Calculated properties

manganese mononitride (MnN) (I4/mmm), Li-on-Mn substitution, 1/16 substitution | DFT (PBEsol) | unit-cell parameter a 2.888 Å | unit-cell edge length c 4.028 Å | average distance from the impurity site to the 6 nearest atoms 2.089 Å | relative change in mean atomic volume -1.300 %
La4Po3Te (Pm-3m) | LAK | DOS within ~0.4 eV of E_F 0.668 states/eV per atom
Li3ClI2 (100) (Imm2), film 6.4 angstroms in thickness | HSE06 hybrid DFT | calculated band gap 5.5 eV
Y3ScIr4 (110) (P4/mmm), film 11.6 angstroms in thickness | HSE06 hybrid DFT (remark: doubtful: it includes the strain energy of another functional's geometry) | surface energy γ 1.8 J/m^2
InGa6P2N2Sb3 (Cm) | DFT-LDA | DOS within ~0.4 eV of E_F 0.131 states/eV per atom
Sc2RuIn (P4/mmm) | r2SCAN meta-GGA | DOS within ~0.2 eV of E_F 0.313 states/eV per atom
Sr2AgCu3As4 (C222), Li substituting for Cu (4-fold site), 1 in 9 | r2SCAN meta-GGA | unit-cell parameter a 6.145 Å | b-axis length 6.175 Å | unit-cell edge length c 10.33 Å | average distance from the impurity site to the 4 nearest atoms 2.709 Å | relative change in mean atomic volume 0.678 %
TiCoNi2Al2, film with its surfaces parallel to the (010) planes, slab thickness of about 12 Å, indexed in the ordered cell, Al atoms nearest the surface replaced with Si | HSE06 hybrid DFT | calculated band gap 0.0 eV
SrYNi2Ge4 (C2), La substituting for Sr, 1 in 4 | DFT (PBEsol) | DOS within ~0.4 eV of E_F 0.420 states/eV per atom
Sr2Cu3O5 (Cmmm), Ag-on-Sr substitution, 1/8 substitution | PET-OMAD-S (machine-learned potential) | substitution energy 6.3 eV
Sc2ZrPd3 (P4/mmm) | PET-OMAD-S (machine-learned potential) | softest optical mode frequency at q = 0 (negative if unstable) 69.24 cm-1
Ti3Pt2NiAl3 (P-62m) | HSE06 hybrid DFT | formation enthalpy -0.9 eV atom⁻¹
Nb2MoRu9 (P4/mmm), neutral Ru-on-Nb antisite, 48-atom cell | r2SCAN meta-GGA | DOS within ~0.4 eV of E_F 0.997 states/eV per atom
C3N (Cmmm), neutral N vacancy, 32-atom supercell, C-rich conditions | r2SCAN+D3(BJ) | energy of formation 4.6 eV
Ba2YPdO6 (Fm-3m), Zr substituting for Y, 1 in 4 | HSE06 hybrid DFT (remark: doubtful: the cells may be in different spin or electronic states, so their differences needn't come from the stated change) | substitution energy -3.2 eV
caesium tribromide (CsBr3) (R-3m), (11-20) surface plane, film 9.6 angstroms in thickness | HSE06 hybrid DFT | calculated band gap 3.0 eV